Calculated properties

crystal & symmetry & case & method & remark & result \\
\hline
PdNi$_2$AgSn$_2$ & Cmmm & +2.4% (100) biaxial strain & PET-OMat-S (machine-learned potential) & - & E$_{strained}$ − E$_{unstrained}$ 9.392 meV atom⁻¹; average in-plane stress (tensile positive) 3.493 GPa \\
Cu2O & Pn-3m & +0.75% uniaxial strain along [111] & r2SCAN & - & E$_{strained}$ − E$_{unstrained}$ 0.042 meV atom⁻¹; uniaxial stress (tension positive) 0.140 GPa \\
Ga$_2$S$_2$Se & Cc & -2% (001) biaxial strain & rSCAN & - & E$_{strained}$ − E$_{unstrained}$ 5.158 meV atom⁻¹; average in-plane stress (tensile positive) -1.655 GPa \\
Rb$_2$LiBi & Cmcm & -2% (001) biaxial strain & PBEsol & - & E$_{strained}$ − E$_{unstrained}$ 2.561 meV atom⁻¹; average in-plane stress (tensile positive) -0.527 GPa \\
CdHgZn2S4 & Cm & +1.5% uniaxial strain along [010] & Stillinger-Weber (force field) & - & E$_{strained}$ − E$_{unstrained}$ 1.497 meV atom⁻¹; uniaxial stress (tension positive) 1.457 GPa \\
SiGe & R-3m & -0.75% biaxial strain in the (0001) plane & PBEsol & - & E$_{strained}$ − E$_{unstrained}$ 1.479 meV atom⁻¹; average in-plane stress (tensile positive) -1.499 GPa \\
H$_4$NF-III & - & +4.5% [110]/[001] shear strain & PBEsol & - & E$_{strained}$ − E$_{unstrained}$ 0.750 meV atom⁻¹; shear component of the stress tensor 0.947 GPa \\
SnGe5N8 & F-43m & +1.6% biaxial strain in the (001) plane & r2SCAN+SOC & - & E$_{strained}$ − E$_{unstrained}$ 5.611 meV atom⁻¹; average in-plane stress (tensile positive) 5.243 GPa \\
NiPt$_2$Au$_9$ & C2/m & biaxially strained by +3% in the (001) plane, cell otherwise fixed & PET-OMat-S (machine-learned potential) & - & E$_{strained}$ − E$_{unstrained}$ 27.65 meV atom⁻¹; average in-plane stress (tensile positive) 7.884 GPa \\
carborundum & Cmmm & +4.5% [010]/[100] shear strain & MACE-MPA-0+D3(BJ) (machine-learned potential) & doubtful: it relaxed to a cell whose proportions differ from the given one's by over 8% & E$_{strained}$ − E$_{unstrained}$ 0.495 meV atom⁻¹; shear component of the stress tensor 0.343 GPa \\
wurtzite gallium mononitride & - & +2% (10$\bar{1}$0) biaxial strain & GAM & - & E$_{strained}$ − E$_{unstrained}$ 9.468 meV atom⁻¹; average in-plane stress (tensile positive) 6.340 GPa \\
Zn2SSe & P-4m2 & +1.6% biaxial strain in the (001) plane & LAK & - & E$_{strained}$ − E$_{unstrained}$ 1.931 meV atom⁻¹; average in-plane stress (tensile positive) 0.922 GPa \\
Sr$_2$TaNbF$_{14}$ & Pm & +1.5% (001) biaxial strain & r2SCAN & - & E$_{strained}$ − E$_{unstrained}$ 1.771 meV atom⁻¹; average in-plane stress (tensile positive) 1.400 GPa \\
barium metatantalate & P$\bar{3}$1m & +0.8% (0001) biaxial strain & PBEsol & - & E$_{strained}$ − E$_{unstrained}$ 1.601 meV atom⁻¹; average in-plane stress (tensile positive) 2.226 GPa \\
NaLiAg$_2$HfS$_4$ & P$\bar{4}$2m & biaxially strained by +2% in the (001) plane, cell otherwise fixed & rev-vdW-DF2 & - & E$_{strained}$ − E$_{unstrained}$ 4.290 meV atom⁻¹; average in-plane stress (tensile positive) 1.422 GPa \\
Sb4Se4TeS & P2/m & -1.5% biaxial strain in the (001) plane & LDA & - & E$_{strained}$ − E$_{unstrained}$ 3.362 meV atom⁻¹; average in-plane stress (tensile positive) -1.371 GPa \\
GaAl$_2$As$_2$Sb & Imm2 & +2.4% (010) biaxial strain & PBEsol+D3(BJ) & - & E$_{strained}$ − E$_{unstrained}$ 12.08 meV atom⁻¹; average in-plane stress (tensile positive) 3.219 GPa \\
KAgF$_2$ & P6$_3$/mmc & biaxially strained by +3% in the (11$\bar{2}$0) plane, cell otherwise fixed & r2SCAN & - & E$_{strained}$ − E$_{unstrained}$ 10.04 meV atom⁻¹; average in-plane stress (tensile positive) 3.060 GPa \\
zinc-blende indium mononitride & - & biaxially strained by +2.4% in the (001) plane, cell otherwise fixed & r2SCAN & - & E$_{strained}$ − E$_{unstrained}$ 15.12 meV atom⁻¹; average in-plane stress (tensile positive) 6.442 GPa \\
Ba$_4$RhAsBrCl & P2/m & uniaxial [010] strain of +2%, laterally clamped & r2SCAN & - & E$_{strained}$ − E$_{unstrained}$ 2.334 meV atom⁻¹; uniaxial stress (tension positive) 1.022 GPa \\
Sr$_2$RuGa & R3m & +0.75% (0001) biaxial strain & PET-MAD-S 1.6 (machine-learned potential) & - & E$_{strained}$ − E$_{unstrained}$ 1.280 meV atom⁻¹; average in-plane stress (tensile positive) 0.790 GPa \\
Cu2InGaSe2Te2 & C2 & +3% biaxial strain in the (001) plane, other dimensions held & r2SCAN & - & E$_{strained}$ − E$_{unstrained}$ 18.06 meV atom⁻¹; average in-plane stress (tensile positive) 3.458 GPa \\
TiSn3S3Se5 & P3m1 & -0.8% uniaxial strain along [1-100] & r2SCAN+D3(BJ) & doubtful & E$_{strained}$ − E$_{unstrained}$ 0.554 meV atom⁻¹; uniaxial stress (tension positive) -0.921 GPa \\
MnFe$_2$Co$_3$ & P4/mmm & +1.2% (110) biaxial strain & MEAM (force field) & - & E$_{strained}$ − E$_{unstrained}$ 3.809 meV atom⁻¹; average in-plane stress (tensile positive) 4.284 GPa \\